DFT results

[r2SCAN+rVV10] Si(100)-(2×1) fully covered by NH2–Si–Si–H dimers, all oriented the same way within the row, etch step (*Si)2(*SiH)Si(NH2) + H2O(g) → (*Si)2Si(NH2)(OH) + *SiH2 (H2O breaking the Si-Si dimer bond), cell area 1.18 nm² (remark: its k-points omit Γ, so the gap may be too wide): slab valence band maximum (VBM) including surface states, relative to vacuum, before reaction = -4.54 eV, energy of the lowest unoccupied state of the initial slab, referenced to vacuum = -3.02 eV, E_HOMO − E_vac of the slab (after the step, any gaseous product desorbed) = -4.45 eV, lowest unoccupied energy level of the slab relative to vacuum after the reaction step and removal of any gaseous product = -2.88 eV
[r²SCAN] aluminium nitride (AlN), Be-Hf pair (BeAl–HfAl), charge +1, C1 symmetry, atom: the defect's Be, with 3 N as neighbours: largest eigenvalue of the on-site force-constant matrix (all other atoms held fixed) = 15.5 eV/Å², intermediate principal value of the onsite force-constant tensor Φ_ii (all other atoms clamped) = 13.2 eV/Å², minimum principal value of the onsite force-constant tensor Φ_ii (all other atoms clamped) = 6.69 eV/Å²
[r²SCAN] molybdenum hemicarbide (Mo2C) [Pbcn], interstitial O diffusion, rate-limiting transition state for 3D diffusion, O with 4 Mo and 3 C neighbors (remark: rough, from a coarse k-mesh): relaxation volume = 9.1 Å³
[r²SCAN] amorphous gallium zinc oxide with an atomic Ga:Zn ratio of 2:1, O atom (bonded to 2 Ga and 1 Zn at 1.85 to 1.94 Å), quenched, defect-free, sample ID 4 (remark: such values missed their lab check; a learned potential made the glass): ¹⁷O quadrupole coupling C_Q (eQV_zz/h) = 5.67 MHz, asymmetry η_Q of the quadrupole coupling tensor = 0.55
[harmonic transition-state theory on RPBE//rev-vdW-DF2] reaction H2O* + O* → 2 OH* on Si-terminated HfSi(210) (axes b < c < a): log10 of the forward rate constant in s⁻¹ at 200 °C, per site at unit coverages = 7.4, log10 of the forward rate constant in s⁻¹ at 300 °C, per site at unit coverages = 8.2, log10 of the forward rate constant in s⁻¹ at 400 °C, per site at unit coverages = 8.8, log10 of the reverse reaction rate per site in s⁻¹ at unit coverages and 300 °C = 6.0
[RPBE//rev-vdW-DF2] Al(N(CH3)2)3* + Ti(CH3)Cl3* → Al(N(CH3)2)3Cl* + Ti(CH3)Cl2* on the Al-terminated Al3Ti(110) surface: transition-state energy relative to the separately adsorbed reactants = 1.35 eV
[r2SCAN+rVV10] Mn/Ru(0001) (single adatom, 3% biaxial compression) (remark: this method missed its lab check on metal adatoms): ΔE_ads from the free atom (negative = exothermic) = -3.531 eV
[r²SCAN] amorphous indium zinc oxide with an atomic In:Zn ratio of 1:2, O atom (bonded to 2 In and 2 Zn; 3.15 Å from the defect) at an O vacancy holding one H (charge +1; as H on metal; the missing O was bonded to 4 Zn; nearest metals Zn at 1.9 Å, Zn at 1.9 Å, Zn at 2.0 Å, Zn at 2.5 Å and Zn at 3.5 Å) (remark: not checked against measurements; a learned potential made the glass; without the cell's charged background, about 0.2 eV higher per unit of positive charge; with the core hole its sign may differ): O 1s XPS binding energy shift (initial-state approximation) referenced to the mean of all O sites in the defect-free film = 0.23 eV, defect-induced initial-state shift in the O 1s binding energy of the same atom = 0.14 eV
[HSE] near-interface Ga vacancy in a pseudomorphic In0.5Ga0.5As/InP(001) heterostructure, in In0.5Ga0.5As, 8.1 Å from interface 1, bonded to 4 As atoms (remark: one site in one model; a metastable level; a broken-symmetry spin state; this method missed its lab check): vertical transition level relative to the valence band maximum of In0.5Ga0.5As, q = -1 → -2 = 0.33 eV, Franck-Condon relaxation energy in charge state -2 after the vertical transition from -1 = 0.12 eV, vertical transition level relative to the valence band maximum of In0.5Ga0.5As, q = -2 → -1 = 0.10 eV, Franck-Condon relaxation energy in charge state -1 after the vertical transition from -2 = 0.11 eV, ΔQ between the relaxed geometries of charge states -1 and -2 = 3.0 amu^½ Å
[r2SCAN+rVV10//rev-vdW-DF2] SiH2Cl2 adsorbed at Co/Si-terminated CoSi(100) with 3.2 nm⁻² of pre-adsorbed Me-amd, 1.56 nm² cell, Me-amd: N,N'-dimethylacetamidinate (remark: the same calculation in rev-vdW-DF2 missed its lab check on clean surfaces; it may split as it lands; an adsorbed state may be short-lived; the layer has a lower arrangement that the search missed; the slab's lower magnetic state isn't used; the clean surface's cell may differ in width; it binds differently on the clean surface): adsorption energy difference from the bare surface (positive if weaker) = 1.40 eV
[rev-vdW-DF2] subsurface P interstitial in RuAl(110) (Al/Ru termination), 1.3 × 10¹⁴ P atoms/cm², most stable position in the 2.15–4.3 Å depth range (remark: a host atom moved far off its site; metastable, as a structure with a displaced host atom lies lower): P local vibrational mode (LVM) frequency, lowest of three, host frozen = 255 cm^-1, wavenumber ν̃ of the second highest of three localised phosphorus vibrations in a static lattice = 308 cm^-1, vibrational wavenumber of P in the frozen host (highest of its three modes) = 499 cm^-1
[HSE06 on r2SCAN+rVV10 geometries] B3 (zinc blende) ZnO with 4.17% of the anion sites substituted by S, unstrained Zn48O46S2 supercell (remark: not checked against measurements): valence band offset relative to the wurtzite phase (anion-aligned) = -0.01 eV, LUMO level relative to the wurtzite phase's LUMO, aligned at the anions = -0.13 eV